DFT results

Q: What does LAK ΔSCF on r²SCAN geometries give for an In atom (with a share of the trapped electrons; neighbours O at 2.13 and 2.19 Å; nearest metal Zn at 3.25 Å; 3.08 Å from the defect) at an O vacancy holding one H (charge -1; as H on metal; the missing O was bonded to 2 In and 1 Ga; nearest metals Ga at 1.9 Å, In at 2.0 Å, In at 3.1 Å, Zn at 3.1 Å and In at 3.8 Å) in low-density amorphous InGaZnO4 (4.75 g/cm³) (remark: not checked against measurements; a learned potential made the glass; it may ionize in a larger cell; metals trap two of the electrons, and in HSE06 such forms are almost never as stable as charge +1; without the cell's charged background, about 0.2 eV higher per unit of positive charge)?
A: The core-level In 3d binding-energy shift (relative to its element's mean in the defect-free film) is -0.84 eV.